Calculated properties

| Formula | Space group | Theory | Result |
|---|---|---|---|
| Mg₄₈Si₃₄O₈₅(OH)₆₂ | Pm | r2SCAN | cohesive energy 5.22 eV per atom |
| Y₂Mo₄O₁₅ | P2₁/c | vdW-DF-cx | theoretical least direct gap 3.36 eV |